{"compound": "CaAuZnAl2 intermetallic", "space_group": "I4mm", "system": "197Au Mössbauer spectrum", "method": "DFT (r2SCAN)", "quadrupole splitting (Au) [mm/s]": -0.80, "field gradient Vzz (Au) [×10²¹ V/m²]": -7.55, "field gradient's asymmetry (Au)": 0.00}
{"compound": "Ba2IrAuN", "space_group": "P4/mmm", "system": "193Ir Mössbauer spectrum", "method": "r2SCAN+rVV10", "quadrupole splitting (Ir) [mm/s]": -9.26, "field gradient Vzz (Ir) [×10²¹ V/m²]": -60.0, "field gradient's asymmetry (Ir)": 0.00}
{"compound": "scandium cobalt gold carbide (Sc2CoAuC)", "space_group": "P4/mmm", "system": "197Au Mössbauer spectrum", "method": "DFT (r2SCAN)", "quadrupole splitting (Au) [mm/s]": -0.18, "field gradient Vzz (Au) [×10²¹ V/m²]": -1.69, "field gradient's asymmetry (Au)": 0.00}
{"compound": "CaAuGa5", "space_group": "P4/mmm", "system": "197Au Mössbauer spectrum", "method": "DFT (r2SCAN)", "quadrupole splitting (Au) [mm/s]": 0.27, "field gradient Vzz (Au) [×10²¹ V/m²]": 2.51, "field gradient's asymmetry (Au)": 0.00}
{"compound": "Rb2AuTaS4", "space_group": "Fddd", "system": "197Au Mössbauer spectrum", "method": "r2SCAN+rVV10", "quadrupole splitting (Au) [mm/s]": -1.65, "field gradient Vzz (Au) [×10²¹ V/m²]": -15.4, "field gradient's asymmetry (Au)": 0.21}
{"compound": "BaIrAl9", "space_group": "P63/mmc", "system": "193Ir Mössbauer spectrum", "method": "DFT (r2SCAN)", "quadrupole splitting (Ir) [mm/s]": -0.71, "field gradient Vzz (Ir) [×10²¹ V/m²]": -4.61, "field gradient's asymmetry (Ir)": 0.00}
{"compound": "C16H6AuCuF10N2", "space_group": "P1", "system": "197Au Mössbauer spectrum", "method": "r2SCAN+rVV10", "quadrupole splitting (Au) [mm/s]": -9.77, "field gradient Vzz (Au) [×10²¹ V/m²]": -92.0, "field gradient's asymmetry (Au)": 0.06}
{"compound": "CrIrPt2 intermetallic", "space_group": "P4/mmm", "system": "193Ir Mössbauer spectrum", "method": "DFT (r2SCAN)", "quadrupole splitting (Ir) [mm/s]": -0.55, "field gradient Vzz (Ir) [×10²¹ V/m²]": -3.59, "field gradient's asymmetry (Ir)": 0.00}
{"compound": "LaMg3Ir intermetallic", "space_group": "P21/m", "system": "193Ir Mössbauer spectrum", "method": "DFT (r2SCAN)", "quadrupole splitting (Ir) [mm/s]": 5.41, "field gradient Vzz (Ir) [×10²¹ V/m²]": 32.6, "field gradient's asymmetry (Ir)": 0.69}
{"compound": "Ni2Ir", "space_group": "Immm", "system": "193Ir Mössbauer spectrum", "method": "DFT (r2SCAN)", "quadrupole splitting (Ir) [mm/s]": -1.07, "field gradient Vzz (Ir) [×10²¹ V/m²]": -6.88, "field gradient's asymmetry (Ir)": 0.24}
{"compound": "Ba3Ir4Ge4", "space_group": "I-43m", "system": "193Ir Mössbauer spectrum", "method": "DFT (r2SCAN)", "quadrupole splitting (Ir) [mm/s]": -0.41, "field gradient Vzz (Ir) [×10²¹ V/m²]": -2.66, "field gradient's asymmetry (Ir)": 0.00}
{"compound": "La2IrAgAu intermetallic", "space_group": "P4/nmm", "system": "193Ir Mössbauer spectrum", "method": "DFT (r2SCAN)", "quadrupole splitting (Ir) [mm/s]": 2.66, "field gradient Vzz (Ir) [×10²¹ V/m²]": 17.3, "field gradient's asymmetry (Ir)": 0.00}
{"compound": "CuMgAuO4", "space_group": "Imma", "system": "197Au Mössbauer spectrum", "method": "DFT (r2SCAN)", "quadrupole splitting (Au) [mm/s]": -1.27, "field gradient Vzz (Au) [×10²¹ V/m²]": -12.0, "field gradient's asymmetry (Au)": 0.13}
{"compound": "BaAg2AuZn intermetallic", "space_group": "Imm2", "system": "197Au Mössbauer spectrum", "method": "DFT (r2SCAN)", "quadrupole splitting (Au) [mm/s]": -1.38, "field gradient Vzz (Au) [×10²¹ V/m²]": -12.9, "field gradient's asymmetry (Au)": 0.28}
{"compound": "Sc3IrPd2 intermetallic", "space_group": "Cmmm", "system": "193Ir Mössbauer spectrum", "method": "DFT (r2SCAN)", "quadrupole splitting (Ir) [mm/s]": 0.26}
{"compound": "Ba4IrAg3 intermetallic", "space_group": "Pm", "system": "193Ir Mössbauer spectrum", "method": "DFT (r2SCAN)", "quadrupole splitting (Ir) [mm/s]": 1.55, "field gradient Vzz (Ir) [×10²¹ V/m²]": 10.0, "field gradient's asymmetry (Ir)": 0.06}
{"compound": "Pd5Au intermetallic", "space_group": "C2/m", "system": "197Au Mössbauer spectrum", "method": "DFT (r2SCAN)", "quadrupole splitting (Au) [mm/s]": -0.08, "field gradient Vzz (Au) [×10²¹ V/m²]": -0.71, "field gradient's asymmetry (Au)": 0.36}
{"compound": "lanthanum silver gold nitride (La4AgAuN)", "space_group": "Cmcm", "system": "197Au Mössbauer spectrum", "method": "DFT (r2SCAN)", "quadrupole splitting (Au) [mm/s]": 3.79, "field gradient Vzz (Au) [×10²¹ V/m²]": 35.7, "field gradient's asymmetry (Au)": 0.04}
{"compound": "Nb4AuAl", "space_group": "Cmmm", "system": "197Au Mössbauer spectrum", "method": "DFT (r2SCAN)", "quadrupole splitting (Au) [mm/s]": 3.06, "field gradient Vzz (Au) [×10²¹ V/m²]": 27.1, "field gradient's asymmetry (Au)": 0.63}
{"compound": "lanthanum ruthenium iridium boride (La2Ru4IrB4)", "space_group": "Fmmm", "system": "193Ir Mössbauer spectrum", "method": "DFT (r2SCAN)", "quadrupole splitting (Ir) [mm/s]": 3.69, "field gradient Vzz (Ir) [×10²¹ V/m²]": 21.0, "field gradient's asymmetry (Ir)": 0.94}
{"compound": "La3NiIr2Sn3 intermetallic", "space_group": "P-62m", "system": "193Ir Mössbauer spectrum", "method": "DFT (r2SCAN)", "quadrupole splitting (Ir) [mm/s]": 6.27, "field gradient Vzz (Ir) [×10²¹ V/m²]": 40.7, "field gradient's asymmetry (Ir)": 0.00}
{"compound": "BaIrCu2", "space_group": "R3m", "system": "193Ir Mössbauer spectrum", "method": "DFT (r2SCAN)", "quadrupole splitting (Ir) [mm/s]": 3.93, "field gradient Vzz (Ir) [×10²¹ V/m²]": 25.5, "field gradient's asymmetry (Ir)": 0.00}
{"compound": "SrMgAu2 intermetallic", "space_group": "R-3m", "system": "197Au Mössbauer spectrum", "method": "DFT (r2SCAN)", "quadrupole splitting (Au) [mm/s]": 1.94, "field gradient Vzz (Au) [×10²¹ V/m²]": 18.3, "field gradient's asymmetry (Au)": 0.00}
{"compound": "gallium iridium selenide (GaIrSe3)", "space_group": "Pnma", "system": "193Ir Mössbauer spectrum", "method": "DFT (r2SCAN)", "quadrupole splitting (Ir) [mm/s]": 1.33, "field gradient Vzz (Ir) [×10²¹ V/m²]": 8.52, "field gradient's asymmetry (Ir)": 0.24}